Calculated properties

HSEsol predicts that Ba23ZnSb8B8O24 (P3m1) has a ΔH_f of -2.42 eV/atom. r2SCAN+rVV10 gives CuZn4S4Cl (P213) a ΔH_f of -0.87 eV/atom.